| formula | symmetry | case | method | remark | E_surf [J/m2] |
|---|---|---|---|---|---|
| Hf3Mo2Si4 | P212121 | (010) surface | r2SCAN | - | 1.90 |
| Na6MgCd8Al8P16 | P1 | (011) surface | r2SCAN | may be polar | 0.55 |
| tetragonal WPt8Cu | #139 | (116) surface | r2SCAN | - | 1.93 |
| tetragonal ferrous oxide (FeO) | #139 | (11-1) surface | r2SCAN+U+rVV10 | - | 0.98 |
| o-triiron boride | - | (120) surface | r2SCAN | - | 2.85 |
| NbO-type rhenium mononitride | - | (100) surface | r2SCAN | - | 2.02 |
| trigonal Y2ThO4ClF | #164 | (10-10) surface | r2SCAN+rVV10 | - | 0.91 |
| orthorhombic ordered TiGe1.5Si0.5 | #51 | (001) surface | r2SCAN | - | 1.21 |